Calculations on a V_Ge center in the near-interface region of SiO2-on-Si0.75Ge0.25(110) with Si0.75Ge0.25 strained in plane to Si (2.8 Å into the Si0.75Ge0.25 from interface 1, at a site bonded to 4 Si) with r²SCAN (remark: one site in one model; one charge is only metastable; the defect moves or rebonds away from this site; includes a wider rearrangement of the stack; not converged with the cell's size; the same calculation in HSE06 missed its lab check) yield a thermodynamic charge-state transition energy (+2/0) from the valence band top of Si0.75Ge0.25 of -0.31 eV.
Calculations on a vacant Si site near the interface between a pseudomorphic Si0.75Ge0.25 layer and its Si(001) substrate (3.4 Å into the Si from interface 1) with HSE (remark: one site in one model; this method missed its lab check) yield a thermodynamic charge-state transition energy (-1/-2) from the valence band top of Si0.75Ge0.25 of 0.61 eV.